{"formula": "Si-CH3-capped amorphous SiO2 with 4.1 groups per nm²", "case": "one impact of a neutral 25 eV H atom, incident along the normal, on a line that passes 0.98 Å from H 1.2 Å above the top and 1.54 Å from H 1.4 Å above the top, slab at 0 K, depths below the host's highest atom, negative above it", "xc": "r²SCAN molecular dynamics", "remark": "one trajectory, not a mean; a learned potential made the glass", "projectile kinetic energy Ek at time 24.1 fs [eV]": 23.49}
{"formula": "clean Si(100)-p(2×2) (buckled dimers) + 13.5 F/nm²", "case": "one impact of a neutral 15 eV Ar atom, incident along the normal, aimed at a point 0.1 Å from the highest Si atom, on a line that passes 1.30 Å from F 0.8 Å above the top and 1.50 Å from F 0.6 Å above the top, slab at 0 K, depths below the host's highest atom, negative above it", "xc": "r²SCAN molecular dynamics", "remark": "the total energy wasn't well conserved; one trajectory, not a mean", "projectile kinetic energy Ek at time 1.3 fs [eV]": 15.03, "projectile kinetic energy Ek at time 8.9 fs [eV]": 14.86, "projectile kinetic energy Ek at time 16.6 fs [eV]": 13.31, "projectile kinetic energy Ek at time 26.3 fs [eV]": 6.15, "projectile kinetic energy Ek at time 30.1 fs [eV]": 2.96, "projectile kinetic energy Ek at time 52.3 fs [eV]": 1.01}
{"formula": "clean W(110)", "case": "one impact of a neutral 50 eV Ar atom, incident at 30° from the normal, on a line that passes 1.73 Å from W at the top and 0.96 Å from W at the top, slab at 0 K, depths below the host's highest atom, negative above it", "xc": "r²SCAN molecular dynamics", "remark": "one trajectory, not a mean", "projectile kinetic energy Ek at time 0.8 fs [eV]": 50.02, "projectile kinetic energy Ek at time 5 fs [eV]": 50.00, "projectile kinetic energy Ek at time 9.2 fs [eV]": 49.87, "projectile kinetic energy Ek at time 13.4 fs [eV]": 49.34, "projectile kinetic energy Ek at time 17.6 fs [eV]": 48.04, "projectile kinetic energy Ek at time 21.9 fs [eV]": 44.04}
{"formula": "fluorinated (-111) surface of monoclinic HfO2, carrying 18.3 F per nm², after 2.3 exchanges per nm², each of an O for 2 F", "case": "one impact of a neutral 25 eV Ar atom, incident along the normal, on a line that passes 1.32 Å from F 1.0 Å above the top and 0.56 Å from Hf 0.5 Å below the top, slab at 0 K, depths below the host's highest atom, negative above it", "xc": "r²SCAN molecular dynamics", "remark": "the total energy wasn't well conserved; one trajectory, not a mean", "projectile kinetic energy Ek at time 38.1 fs [eV]": 7.88, "projectile kinetic energy Ek at time 47.1 fs [eV]": 10.98, "projectile kinetic energy Ek at time 56 fs [eV]": 11.23, "projectile kinetic energy Ek at time 64.8 fs [eV]": 11.29, "projectile kinetic energy Ek at time 73.6 fs [eV]": 11.29}
{"formula": "Si0.5Ge0.5(100)-(2×1):Cl surface with one Cl bonded to each dimer atom", "case": "one impact of a neutral 50 eV Ar atom, incident along the normal, aimed at a point 0.1 Å from the highest Si atom, on a line that passes 0.64 Å from Cl 1.9 Å above the top and 0.10 Å from Si at the top, slab at 0 K, depths below the host's highest atom, negative above it", "xc": "r²SCAN molecular dynamics", "remark": "one trajectory, not a mean", "projectile kinetic energy Ek at time 34.1 fs [eV]": 12.19, "projectile kinetic energy Ek at time 58.4 fs [eV]": 2.66, "projectile kinetic energy Ek at time 92.4 fs [eV]": 2.32, "projectile kinetic energy Ek at time 174.7 fs [eV]": 1.43, "projectile kinetic energy Ek at time 221.2 fs [eV]": 1.42}
{"formula": "NH2- and NH-terminated a-Si3N4 (rearranged structure)", "case": "one impact of a neutral 35 eV Ar atom, incident along the normal, on a line that passes 1.12 Å from N 4.2 Å below the top and 0.41 Å from Si 5.2 Å below the top, slab at 0 K, depths below the host's highest atom, negative above it", "xc": "r²SCAN molecular dynamics", "remark": "one trajectory, not a mean; a learned potential made the glass", "projectile kinetic energy Ek at time 31.5 fs [eV]": 27.41, "projectile kinetic energy Ek at time 37.6 fs [eV]": 18.22, "projectile kinetic energy Ek at time 43.1 fs [eV]": 11.37, "projectile kinetic energy Ek at time 71.3 fs [eV]": 4.12, "projectile kinetic energy Ek at time 126.8 fs [eV]": 1.67, "projectile kinetic energy Ek at time 190.9 fs [eV]": 2.76}
{"formula": "reconstructed F-terminated amorphous Al2O3", "case": "one impact of a neutral 35 eV Ar atom, incident along the normal, aimed at a point 0.1 Å from the highest atom, which is F, on a line that passes 0.07 Å from F 1.3 Å above the top and 0.98 Å from Al at the top, slab at 0 K, depths below the host's highest atom, negative above it", "xc": "r²SCAN molecular dynamics", "remark": "one trajectory, not a mean; a learned potential made the glass", "projectile kinetic energy Ek at time 1 fs [eV]": 35.01, "projectile kinetic energy Ek at time 6 fs [eV]": 34.85, "projectile kinetic energy Ek at time 11 fs [eV]": 32.79, "projectile kinetic energy Ek at time 17.2 fs [eV]": 17.25, "projectile kinetic energy Ek at time 18.3 fs [eV]": 13.59, "projectile kinetic energy Ek at time 30.9 fs [eV]": 1.92}